Simulation summary

wurtzite GaN in P63mc, S–vacancy complex (S_N–V_N), charge +1, spin 1/2, about C1 symmetry, nucleus: Ga with 4 N at 1.94 to 1.95 Å, 5.46 Å from the atom with the most spin | HSE06 (remark: the isotropic part lacks core polarization) | smallest-magnitude principal value of the ⁶⁹Ga hyperfine tensor 43.8 MHz | ⁶⁹Ga A-tensor eigenvalue of intermediate magnitude 44.0 MHz | ⁶⁹Ga principal hyperfine coupling constant (largest in magnitude) 49.9 MHz